r2SCAN+rVV10 run on orthorhombic K2PtS2(013)/rhombohedral Ca2PI(0001) junction finished: W_sep = 0.23 J m⁻², minimum distance across the interface d_min = 3.32 Å, interface dipole potential step ΔV = -0.26 eV
r2SCAN+rVV10 run on interface between Pt3Sn(111) and Pb-terminated PbTiO3(100) (remark: this method failed a lab check: a work of adhesion's change between two substrates) finished: W_sep = 0.80 J m⁻², work of adhesion W_ad (at most 2γ_metal) = 0.80 J m⁻², contact angle θ = 122 deg
r2SCAN+rVV10 run on α2-Ti3Al(10-10)/bcc Nb(110) junction finished: W_sep = 3.95 J m⁻², minimum distance across the interface d_min = 2.57 Å, work function difference (film minus the substrate) = -0.60 eV
DFT-r2SCAN run on crystalline Cr in contact with a-ZrO2, with 7 O/nm² at the interface (remark: a learned potential made the glass) finished: work function of the metal surface exposed by separating the interface = 5.597 eV, ideal work of separation with unrelaxed surfaces = 2.221 J m⁻²
r2SCAN+rVV10 run on interface between Ag(001) and InTaO4(010) (remark: this method failed a lab check: a work of adhesion's change between two substrates) finished: W_sep = 1.05 J m⁻², work of adhesion W_ad (at most 2γ_metal) = 1.05 J m⁻², contact angle θ = 101 deg
DFT-r2SCAN run on CoSb in contact with a-ZrO2 (remark: a learned potential made the glass) finished: work function of the metal surface exposed by separating the interface = 4.475 eV, ideal work of separation with unrelaxed surfaces = 0.179 J m⁻²
r2SCAN+rVV10 run on trigonal Ta2C(01-11)/orthorhombic perovskite NaMgF3(001) junction (remark: this method failed a lab check: work of separation) finished: W_sep = 0.98 J m⁻²
r2SCAN with HSE06 band edges run on NiPt in contact with a-SiO2 (remark: a learned potential made the glass; doubtful) finished: Schottky barrier to the valence band = 4.49 eV
r2SCAN+rVV10 with HSE06 band edges run on tetragonal TaO2(110) deposited on tetragonal Sr2ZnN2(001) (remark: this method failed a lab check: a barrier's change between two metals on one substrate) finished: Schottky barrier to the conduction band = 1.25 eV, Schottky barrier to the valence band = 0.37 eV
HSE06 + SOC run on Zn0.4375Mg0.5625S/Hg0.3125Zn0.625Mg0.0625S on a (001) GaAs substrate finished: conduction band offset of the second layer with respect to the first layer = -1.055 eV, valence band offset of the first layer with respect to the second layer = -0.667 eV, computed bandgap of the first layer = 3.779 eV, computed bandgap of the second layer = 2.058 eV
r2SCAN with HSE06 band edges run on Ni3Si on a F-terminated diamond(100) substrate (remark: this method failed its lab check) finished: Schottky barrier to the conduction band = 1.33 eV, Schottky barrier to the valence band = 3.97 eV
r2SCAN+rVV10 run on Hf(0001)–monolayer MoSe2 interface finished: work of separation without relaxation = 1.655 J m⁻², interlayer distance = 2.434 Å, work function Φ of the contact = 4.572 eV, vacuum level change (sheet-covered minus bare surface) = -0.055 eV